{"formula": "ordered Cu2Mo1.5W0.5O7", "sg": "P1", "xc": "PBEsol", "remark": "doubtful: the cell isn't fully relaxed", "atomic volume [Å³/atom]": 12}